We ran r2SCAN on Fe2C [Pnnm] and found that its formation enthalpy is 0.20 eV per atom. Experimentally, Fe2C (phase not stated) has a formation enthalpy of 20.6 kJ/mol (298 K).
We ran r2SCAN on BaNi2Si [No. 59] and found that its TCR at 300 K is 0.37 % per K, its volume resistivity at 77 K is 2.9 uOhm cm, its 8 nm wire resistivity at 300 K along the best of three axes is 18 uOhm cm, its current-weighted electron mean free path at 300 K is 11 nm, its Drude lifetime τ_D at T = 300 K is 20 fs and its Wiedemann–Franz estimate of κ_e at T = 300 K is 40 W/m-K.